DFT results

a-SiO₂ with an OH site density of 4.1 sites/nm², reaction AlHMe2 → AlC2H6* + H* (AlHMe2 = hydridodimethylaluminium) at a full inhibitor layer of (dimethylamino)trimethylsilane (bound by SiMe3(NMe2) + H* → SiC3H9* + C2H7N; 2.8 per nm²), 1.45 nm² periodic slab model
functional: r²SCAN+rVV10
remark: one patch of a glass that a learned potential made; the slab has a lower form
dTS(H–Si), reacting atoms: 1.50 Å
dTS(O–Si), reacting atoms: 1.75 Å
dTS(Al–O), reacting atoms: 2.38 Å
dTS(Al–H), reacting atoms: 2.22 Å